Calculated properties

Calculations on an Ir3Ge7(111) slab in Im-3m with r²SCAN yield a specific surface energy of 0.97 J/m2.